Simulation summary

According to HSEsol, CsRbPdSe₂ (cesium rubidium palladium selenide) (C2/m) has a directionally averaged hole effective mass (harmonic mean) of 0.864 m0, a shear modulus (VRH average) of 12.97 GPa, a Hill-averaged Young's modulus of 34.11 GPa, a maximum phonon frequency at Γ (simulation cell) of 248.2 cm^-1, a Rb₂PdSe₂–Cs₂PdSe₂ mixing energy (Immm endmembers as reference) of 5.740 meV per atom and a ν (Hill average) of 0.315.
At the DFT (r2SCAN) level, FrCsKNbO₄ (I4̄) (remark: doubtful) shows a directionally averaged hole effective mass (harmonic mean) of 5.556 m0.
At the DFT (LDA) level, ZrSnSe4 (P21/m) shows a directionally averaged hole effective mass (harmonic mean) of 0.438 m0.
At the DFT-PBEsol level, Be₂HgZnTe₄ (beryllium mercury zinc telluride) (Cm) shows a directionally averaged hole effective mass (harmonic mean) of 0.241 m0.
According to DFT (LDA), ordered NaBr₀.₂I₀.₈ (I4/mmm) has a directionally averaged hole effective mass (harmonic mean) of 0.961 m0.
At the DFT-PBEsol level, KNaTl₂Cl₈ (potassium sodium thallium chloride) (I4̄) (remark: doubtful) shows a directionally averaged hole effective mass (harmonic mean) of 2.581 m0.
At the DFT (r2SCAN) level, AlGa₅Si₆P₆ (Cm) shows a directionally averaged hole effective mass (harmonic mean) of 0.283 m0 and an AlSiP–GaSiP mixing energy (R3m endmembers as reference) of -2.656 meV per atom.
According to rVV10, Hf5SSe8Te (Cm) has a directionally averaged hole effective mass (harmonic mean) of 0.274 m0, a shear modulus (VRH average) of 22.01 GPa, a Hill-averaged Young's modulus of 54.31 GPa and a ν (Hill average) of 0.234.
At the DFT (r2SCAN) level, Rb2MgCdF6 (Fm-3m) (remark: doubtful) shows a directionally averaged hole effective mass (harmonic mean) of 7.176 m0.
According to r2SCAN+D4, CsRbBr₂F₂ (Cmcm) has a directionally averaged hole effective mass (harmonic mean) of 2.486 m0 and a RbBrF–CsBrF mixing energy (I4/mmm endmembers as reference) of 8.093 meV per atom.
At the r2SCAN+D3(BJ) level, NaN3 (C2/m) shows a directionally averaged hole effective mass (harmonic mean) of 2.210 m0.
According to DFT (r2SCAN), double perovskite La₂CoPtO₆ (remark: doubtful) has a directionally averaged hole effective mass (harmonic mean) of 2.798 m0.
At the HSEsol level, a free-standing 2D crystal of In₂Si₂Te₅S (remark: doubtful) shows a directionally averaged hole effective mass (harmonic mean) of 0.239 m0.
According to r2SCAN+D3(BJ), Cu2HfSe3 (P21/m) (remark: doubtful) has a directionally averaged hole effective mass (harmonic mean) of 0.780 m0.
According to r2SCAN-L, a free-standing 2D crystal of Sn₂PtS₄Se₂ (Cm) (number of layers: 1) has a directionally averaged hole effective mass (harmonic mean) of 0.435 m0.
At the optB88-vdW level, Ta₂NbSe₆H₃ (Cm) shows a directionally averaged hole effective mass (harmonic mean) of 1.120 m0 and a TaSe₂H–NbSe₂H mixing energy (R3m endmembers as reference) of -0.730 meV per atom.